| compound | space group | system | theory | remark | result |
|---|---|---|---|---|---|
| amorphous-phase Ru60Al15O25 | - | formed by rapid cooling of the melt | DFT-PBEsol | its elements have begun to separate, so it may depend on the cell's size; a learned potential made the glass | dens. 8.83 g cm⁻³ |
| Pr-doped, O-deficient tetragonal Hf0.5Zr0.5O2 (P42/nmc) with Pr on 6.25% of cation sites and compensating vacancies on 1.56% of O sites | - | unstressed, disorder represented by a single Hf15Zr15Pr2O63 quasirandom cell | r2SCAN+rVV10 | the tetragonal cell is distorted, and is tetragonal only on average | mass density ρ 8.163 g cm⁻³; effective IR-active phonon frequency 186 cm^-1 |
| solid Cu(C5H2F7N2)2 (C5H2F7N2 has SMILES N=C(C(F)=C([NH-])C(F)(F)F)C(F)(F)F) | - | molecular crystal, space group P42/n, Z = 4 in the primitive cell | rev-vdW-DF2 | - | D_calc 2.153 g cm⁻³; lattice constant a 16.939 Å; lattice constant c 5.479 Å; lowest zone-centre optical phonon wavenumber 5 cm^-1 |
| polar orthorhombic ZrO2 doped with 3.12% Mg (cation-site basis) with both compensating (1.56%) and uncompensated (3.12%) vacancies on the O sites | - | unstressed, disorder represented by a single Zr31MgO61 quasirandom cell | r2SCAN+rVV10 | - | mass density ρ 5.897 g cm⁻³; effective IR-active phonon frequency 295 cm^-1 |
| amorphous-phase Ru54Ta36C10 | - | formed by rapid cooling of the melt | DFT-PBEsol | a learned potential made the glass | dens. 13.9 g cm⁻³ |
| polar orthorhombic (Pca21) HfO2 with Mg on 6.25% of the cation sites and Mo on 6.25% of the cation sites | - | stress-free, one quasi-random Hf28Mg2Mo2O64 cell | r2SCAN+rVV10 | - | mass density ρ 9.896 g cm⁻³; effective IR-active phonon frequency 302 cm^-1 |
| P21/c monoclinic HfO2 in which N occupies 1.56% and H occupies 1.56% of the anion sites | - | variable-cell relaxation to zero stress, Hf32O62NH supercell | r2SCAN+rVV10 | - | mass density ρ 10.170 g cm⁻³; effective IR-active phonon frequency 353 cm^-1 |
| solid Pb(C12H20P)2 (C12H20P has SMILES CC(C)(C)c1ccc(C(C)(C)C)[p-]1) | - | molecular crystal, space group P21/c, 8 formula units per primitive cell, an ordered model of a disordered crystal | rev-vdW-DF2 | - | D_calc 1.550 g cm⁻³; lattice parameter along the unique axis 19.981 Å |
| monoclinic (P21/c) Hf0.5Zr0.5O2 with Mg on 6.25% of the cation sites and compensating vacancies on 3.12% of the O sites | - | clamped to the polar phase's (111) plane at -2% biaxial strain, in its own lowest orientation, one quasi-random Hf15Zr15Mg2O62 cell | r2SCAN+rVV10 | the monoclinic phase is strongly distorted | mass density ρ 7.738 g cm⁻³; effective IR-active phonon frequency 307 cm^-1 |
| Ni2Al3 | P-3m1 | randomly placed C atoms on Ni sites, 6.0 per 100 lattice sites, or 15% of the Ni sites | DFT-PBEsol | many defects may have changed form on relaxing; a cell changed shape, which a film might not allow | ρ_calc 4.59 g cm⁻³; relative volume difference from the pristine crystal with the same number of sites (uncertain by 0.5 percentage points or more) -1.1 % |
| solid Os(C5H4Br)(C5H5) (C5H4Br has SMILES Brc1ccc[cH-]1) | - | molecular crystal, space group P21/m, Z = 2 in the primitive cell, hypothetical structure based on the Ru analogue | rev-vdW-DF2 | - | D_calc 3.037 g cm⁻³; lattice parameter along the unique axis 8.945 Å; lowest zone-centre optical phonon wavenumber 35 cm^-1 |
| Ta (tantalum) | Im-3m | Zn randomly substituted for Ta, N_defects/N_sites = 6.0/100 | DFT-PBEsol | - | ρ_calc 16.7 g cm⁻³; relative volume difference from the pristine crystal with the same number of sites (uncertain by 0.5 percentage points or more) -1.1 % |
| RuAl (ruthenium aluminide) | Pm-3m | Ru randomly substituted for Al, 2.8 per 100 lattice sites, i.e. 6% of the Al sublattice, ferromagnetic initialization | DFT-PBEsol | - | ρ_calc 8.30 g cm⁻³; relative volume difference from the pristine crystal with the same number of sites (uncertain by 0.5 percentage points or more) 0.4 % |
| solid Zr(C5H5)2(CH6B)Cl (CH6B has SMILES [BH3-]C) | - | molecular crystal, space group P21/c, 8 formula units per primitive cell | rev-vdW-DF2 | - | D_calc 1.607 g cm⁻³; lattice parameter along the unique axis 13.168 Å |
| solid Ti(C13H21)2H (C13H21 has SMILES Cc1c(C)c(C)[c-](C(C)(C)C)c1C) | - | ordered model of a disordered molecular solid, P-1 symmetry, primitive-cell Z = 4 | rev-vdW-DF2 | - | D_calc 1.177 g cm⁻³ |
| NiSi (nickel monosilicide) | Pnma | S randomly substituted for Si, 3.1 defects per 100 lattice sites, i.e. 6% of the Si sublattice | DFT-PBEsol | - | ρ_calc 6.09 g cm⁻³; relative volume difference from the pristine crystal with the same number of sites (uncertain by 0.5 percentage points or more) 0.3 % |
| amorphous-phase VSi2 | - | melt-quenched, ferromagnetic initial moments | DFT-PBEsol | not fully relaxed; a learned potential made the glass | dens. 4.35 g cm⁻³; volume change from the P6222 crystal with as many atoms (uncertain by 0.5 points or more) 9.3 % |
| amorphous Ru65Zr35 | - | melt-quenched | DFT-PBEsol | a learned potential made the glass | dens. 9.87 g cm⁻³ |
| amorphous gallium-tin oxide with a cation ratio of Ga:Sn = 1:1 | - | - | DFT (r2SCAN) | a learned potential made the glass; this method missed its lab check | density 5.95 g/cm³ |
| amorphous-phase Ru60Ta15N25 | - | formed by rapid cooling of the melt | DFT-PBEsol | its elements have begun to separate, so it may depend on the cell's size; a learned potential made the glass | dens. 12.0 g cm⁻³ |
| Al,H-codoped polar orthorhombic HfO2 (Pca2₁) with Al on 3.12% of cation sites and H on 1.56% of anion sites | - | unstressed, disorder represented by a single Hf31AlO63H quasirandom cell | r2SCAN+rVV10 | - | mass density ρ 10.369 g cm⁻³; effective IR-active phonon frequency 314 cm^-1 |
| NiAl | Pm-3m | randomly placed Cl atoms on Ni sites, 11.8 per 100 lattice sites, or 24% of the Ni sites | DFT-PBEsol | the lattice partly rebuilt itself on relaxing; a cell changed shape, which a film might not allow | ρ_calc 4.73 g cm⁻³; relative volume difference from the pristine crystal with the same number of sites (uncertain by 0.5 percentage points or more) 20.6 % |
| Ir | Fm-3m | randomly placed Ag atoms on Ir sites, 2.9 per 100 lattice sites | DFT-PBEsol | - | ρ_calc 22.3 g cm⁻³; relative volume difference from the pristine crystal with the same number of sites (uncertain by 0.5 percentage points or more) 0.4 % |
| TiSi2 (titanium disilicide) | Fddd | Cr randomly substituted for Ti, 2.9 defects per 100 lattice sites, i.e. 9% of the Ti sublattice | DFT-PBEsol | - | ρ_calc 4.25 g cm⁻³; relative volume difference from the pristine crystal with the same number of sites (uncertain by 0.5 percentage points or more) -1.3 % |